First-principles data

| compound | symmetry | case | functional | remark | result |
|---|---|---|---|---|---|
| amorphous In-Ga-Zn oxide (In:Ga:Zn = 4:1:1) | - | O atom (bonded to 2 In and 2 Zn; 3.23 Å from the defect) at an O vacancy (charge 0; the missing O was bonded to 3 In and 1 Zn; nearest metals In at 1.7 Å, In at 2.1 Å, Zn at 2.3 Å, In at 2.4 Å and Zn at 3.3 Å) | r²SCAN | not checked against measurements; a learned potential made the glass; it may ionize in a larger cell; with the core hole its sign may differ | O 1s binding energy shift in the initial-state approximation, relative to the O mean in the pristine film -0.30 eV; initial-state O 1s core-level binding energy shift relative to the same atom in the defect-free structure -0.12 eV |
| C16 Al2Cu | - | - | r²SCAN+rVV10//rev-vdW-DF2 | - | heat of formation at 298 K from harmonic phonons -0.156 eV/atom |
| a free-standing (100) film of 6 cation layers cut from β (C2/m) Ga2O3 | - | indexed on a 12.2 × 3.0 × 5.8 Å cell, 2×1 cell, with 1 × (O replaced by 2 Cl) on each face per 35 Å² cell | r²SCAN+rVV10 | not checked against measurements | surface energy γ (mean of both faces, relative to the crystal and free HCl and H2O at 0 K) 0.62 J/m²; energy relative to the bulk β (C2/m) phase and free HCl and H2O at 0 K 114.2 meV per cation; ΔE per O → 2 Cl exchange vs. the bare slab (HCl in, H2O out, negative if favorable) -0.591 eV; magnitude of the vacuum-level step across the film 0.00 eV; ionisation energy change ΔIE from the bare film (bulk band-edge reference, two-face average) 1.87 eV |
| bcc-Mo Σ19 (116)[1-10] symmetric tilt grain boundary containing Ta | - | 1.63 solute atoms per nm² | r²SCAN | this method missed its lab check | min. E_seg, E(most stable segregation site) − E(most stable site in bulk Mo) -0.21 eV |
| a-InGaZnO4 obtained at a quenching rate of 270 K ps⁻¹ | - | O atom (bonded to 2 In, 1 Ga and 1 Zn at 1.90 to 2.25 Å), defect-free, quenched sample 8 | r²SCAN | such values missed their lab check; a learned potential made the glass | C_Q (e²qQ/h) of ¹⁷O 3.79 MHz; asymmetry parameter η of the electric field gradient tensor 0.63 |
| one He atom on free-standing monolayer h-BN with a triangular nine-atom hole (six B and three N) whose 9 rim atoms each carry one H | - | - | r²SCAN+rVV10 | r2SCAN+rVV10 missed its lab check on the few such cases measured | ETS − E_sheet − E_gas for permeation 0.019 eV; ΔE_ads in the physisorption well (negative when bound) -0.014 eV; penetration barrier relative to the physisorption minimum 0.033 eV |
| Hf(NMe2)4 adsorbed on W(110), with half a layer of O in threefold hollows (2×1) | - | coverage 0.88 per nm², intact | rev-vdW-DF2 | partly dissociated, with a bond stretched by over 18%; at best metastable, as a reacted form is lower in r2SCAN+rVV10 | minimum Hf-O distance between adsorbate Hf and surface O 2.21 angstrom |
| CoSi2 | No. 225 | freestanding 1.88 nm (110) film, 10 atomic layers, 300 K, current along [1-10] | PBEsol on rescaled r²SCAN geometries | not checked against measurements | ballistic conductance per unit width at E − EF = -0.2 eV 16.7 G₀/nm; ballistic conductance per unit width at E − EF = -0.1 eV 16.2 G₀/nm; ballistic conductance per unit width at E − EF = +0.1 eV 16.1 G₀/nm; ballistic conductance per unit width at E − EF = +0.2 eV 15.2 G₀/nm |
| InCl3/α-cristobalite SiO2(101), single-silanol density 4.9 nm⁻² | - | coverage 0.61 per nm², intact | r²SCAN+rVV10 | this method missed its lab check; counts from the monomer, though the vapour can be largely dimers | E_ads (negative for stable adsorption) -1.33 eV |
| gas-phase dissociative ionization e⁻ + SiH(OEt)2 → SiH(OEt)⁺ + OEt + 2 e⁻ | - | - | r²SCAN-D4//ωB97X-D3(BJ) | not checked against measurements; a structure keeps a stray imaginary mode | reaction threshold energy from thermochemistry at 0 K 11.41 eV |
| non-crystalline In-Ga oxide of metal composition In:Ga = 3:1 | - | O atom (bonded to 2 In and 1 Ga at 1.90 to 2.05 Å), defect-free, quenched sample 1 | HSE06 on r²SCAN geometries | such values missed their lab check; a learned potential made the glass | C_Q (e²qQ/h) of ¹⁷O 6.12 MHz |
| MgZnO2 | Pmc21 | Sc on Mg's site, an ordered alloy | r²SCAN with HSE06 band edges + a hydrogenic model with r²SCAN's band mass | less sure for a partly filled d or f shell; the host's gap may be too narrow; this method missed its lab check | trap level Et − Ev (0/+) 3.78 eV; trap depth Ec − Et (0/+) 0.08 eV |
| amorphous Ga-Zn oxide (Ga:Zn = 1:1) | - | O atom (bonded to 2 Ga and 1 Zn; 3.69 Å from the defect) at an O vacancy holding two H (charge +2; as one H on metal and a hydroxyl; the missing O was bonded to 2 Ga and 2 Zn; nearest metals Ga at 1.8 Å, Zn at 2.6 Å, Zn at 2.9 Å, Ga at 3.0 Å and Zn at 3.1 Å) | HSE06 on r²SCAN geometries | such values missed their lab check; a learned potential made the glass | C_Q (e²qQ/h) of ¹⁷O 6.76 MHz |
| insertion AlCl3(g) + SiCl2(g) → Al(SiCl3)Cl2(g) | - | - | collision-limit rate theory on PW6B95-D3(BJ)//ωB97X-D3(BJ) | the same calculation in ωB97M-V missed its lab check on rates; no saddle was found, and the real rate may be far lower; may be far slower at low pressure | upper bound on log10(k∞/cm³ molecule⁻¹ s⁻¹) at 100 °C -9.5; upper bound on log10(k∞/cm³ molecule⁻¹ s⁻¹) at 200 °C -9.5; upper bound on log10(k∞/cm³ molecule⁻¹ s⁻¹) at 300 °C -9.4; upper bound on log10(k∞/cm³ molecule⁻¹ s⁻¹) at 400 °C -9.4 |
| gas-phase dissociation SnMe3(NH2) → SnMe3 + NH2 | - | - | CCSD(T)//ωB97X-D3(BJ) | not checked against measurements | D_0 3.35 eV |
| amorphous SiO2 with one OH group to six Si (modelled as Si36O75H6) | - | one Xe atom, at one cell's lowest site, centred 3.49 Å from the nearest atom of the undisturbed glass, closest contact Xe to O 3.56 Å, at rest | r²SCAN+rVV10 | the glass is a bond-switching model | highest harmonic eigenfrequency of the guest with the glass immobilised 50 cm⁻¹; harmonic wavenumber ν̃ of the 2nd highest guest mode in a rigid glass matrix 40 cm⁻¹; 3rd highest harmonic normal-mode frequency of the gas species with the glass network fixed 20 cm⁻¹ |
| MoSi2 | No. 139 | C11b structure, under a constant hydrostatic pressure of 8 GPa, in tension along [100], other stresses relaxed, stress and strain counted from the hydrostatic state | r²SCAN | - | transverse strain ε⊥ orthogonal to [010] and the load under an applied tensile strain of 1% -0.1 %; transverse strain ε⊥ orthogonal to [010] and the load under an applied tensile strain of 2.5% -0.3 %; transverse strain ε⊥ orthogonal to [010] and the load under an applied tensile strain of 5% -0.6 %; transverse strain ε⊥ orthogonal to [010] and the load under an applied tensile strain of 7.5% -0.9 %; transverse strain ε⊥ orthogonal to [010] and the load under an applied tensile strain of 10% -1.3 %; transverse strain ε⊥ orthogonal to [010] and the load under an applied tensile strain of 12.5% -1.5 % |
| gas-phase reaction ZnCl(OEt) → ZnHCl + MeCHO | - | - | ωB97M-V//PBE0-D3(BJ) | not checked against measurements | molar enthalpy of reaction, Δ_rH_m, at 298 K 75.1 kJ mol⁻¹; Gibbs free energy change of the reaction at 298 K and 1 bar 32 kJ mol⁻¹; Gibbs free energy change of the reaction at 500 K and 1 bar 1 kJ mol⁻¹; Gibbs free energy change of the reaction at 700 K and 1 bar -30 kJ mol⁻¹ |
| [Zn(C3H3O4)(H2O)5]⁺ dissolved in water | - | octahedral, singlet, ligand bound by 1 carboxyl O, protonated at carboxyl O; ligand, in any protonation state: malonate | B3LYP-D4/C-PCM with no outer waters | - | d(Zn–O_carboxyl) 2.061 angstrom; minimum Zn–O(H2O) bond distance 2.126 angstrom; length of the longest zinc–water bond 2.152 angstrom |
| an O vacancy near the interface of monoclinic HfO2(001) on amorphous SiO2 | - | 6.2 Å into the amorphous SiO2 from interface 1, at a site bonded to 2 Si | TASK | one site in one model; includes a wider rearrangement of the stack; not converged with the cell's size; the same calculation in HSE06 missed its lab check | trap level Et(+2/0) above EV of monoclinic HfO2 3.71 eV |
| gas-phase reaction GeH2(AsH3) → GeH2 + AsH3 | - | - | CCSD(T)//PBE0-D3(BJ) | not checked against measurements | ΔH_diss(298 K) of the bond 63.8 kJ mol⁻¹ |
| interstitial O at the coincidence interface of C54 TiSi2(001) with Si-terminated 3C-SiC(111) | - | one solute atom per 0.59 nm², matched at 3:7 surface cells, rotated by 10.7°, SiC strained by 1.6% and 1%, with a the shortest axis and c the longest | GGA-PBEsol | the same calculation in r2SCAN missed its lab check; an idealized interface, with no sites tried inside the SiC; includes a transfer of charge that parted faces wouldn't have | effect of solute on work of separation, per solute atom, Rice-Wang (positive = cohesion-enhancing, negative = embrittling), SiC-side fracture surface carrying the solute -0.73 eV |
| ZrAl3 | No. 139 | aluminum-site chlorine, the 4c Al site, D023 structure | r²SCAN | - | relaxation volume in a 200-site supercell 5.8 Å3; d_min(defect–Al) 2.65 angstrom; off-center displacement of the Cl defect atom 0.51 angstrom; Bader net charge of the chlorine atom forming the defect -0.99 e |
| organosilicate glass (SiCOH) with CH3/Si = 2/3 (Si27C18O45H54 model) | - | reaction Si-CH3 + H2S → Si-SH + CH4 of one molecule with one Si-CH3 bond, at one 1.85 Å bond picked as typical, with the attacked Si bonded to 3 O and 1 C, and the leaving C to 3 H and 1 Si at angles of 108°, 112° and 113° to the bond | PBE0-D3(BJ) on r²SCAN+rVV10 geometries | not checked against measurements; the glass is a bond-switching model | energy of the pre-reaction complex relative to the gas-phase molecule and the bare glass -0.32 eV |